When La2Ta3NbIr4 (C222) is calculated with r²SCAN, the density ρ is 13.14 g/cm3, the mean nearest-neighbour distance is 2.752 Å, the length of lattice vector a is 6.319 Å, the cell length b is 10.66 Å, the c-axis length is 6.315 Å and the average bond length from Ta to its 4 closest atoms is 2.582 Å.
When Mg2GaBiO6 (R3) (-3% biaxial strain in the (10-10) plane) is calculated with r²SCAN+D4, the mean high-frequency relative permittivity is 4.492 and the polarization-averaged long-wavelength refractive index is 2.119.
We ran SOGGA on Ba₃Se₂Te (P3̄m1, No. 164) and found that its lowest zone-centre optic mode frequency (negative when imaginary) is 59.71 1/cm.
We ran PBEsol on Hg₂Zn₅STe₆ (R3m, No. 160) and found that its incompressibility is 49 GPa.
We ran rev-vdW-DF2 on AlPS₄ (I222, No. 23) and found that its calculated minimum direct band gap is 2.412 eV.
When inverse Heusler Mn₂FeGa (F4̄3m, No. 216) ((001) biaxial strain, ε_∥ = -3%, ε_⊥ = 0) is calculated with PBEsol (remark: doubtful), the lowest zone-centre optic mode frequency (negative when imaginary) is 210.6 1/cm.
We ran RPA@r²SCAN on wurtzite GaAs and found that its energy relative to zinc blende is 9.04 meV/atom.
When RaSrMgMoO₆ (F4̄3m, No. 216) is calculated with LDA+U, the mean high-frequency relative permittivity is 4.756, the polarization-averaged long-wavelength refractive index is 2.181 and the birefringence (n_e − n_o) is 0.000.